First-principles data

* triclinic NbCl₄F (P1̄): r2SCAN+rVV10 shortest Nb–F bond length 2.08 Å, shortest Nb–Cl bond length 2.26 Å
* rhombohedral Sr₂Pd₆BAs (R3̄m): r2SCAN shortest Pd–B bond length 2.10 Å, shortest Pd–As bond length 2.55 Å, shortest Sr–Pd bond length 3.10 Å
* orthorhombic Y₃PtZn₃ (Imm2): r2SCAN shortest Pt–Zn bond length 2.53 Å, first-neighbor distance r(Zn–Zn) 2.57 Å, shortest Y–Pt bond length 2.89 Å, shortest Y–Zn bond length 2.98 Å
* monoclinic Ba₈Au₂O (C2/m): r2SCAN+rVV10 shortest Ba–O bond length 2.67 Å, shortest Ba–Au bond length 3.17 Å